We ran r2SCAN on MnLiNaIBr3 (P1, triclinic) (remark: doubtful: the cell and its end members may not have kept one structure) and found that its E_mix (ref. NaLiMnI4 and NaLiMnBr4, both I-4) is -0.224 meV atom⁻¹.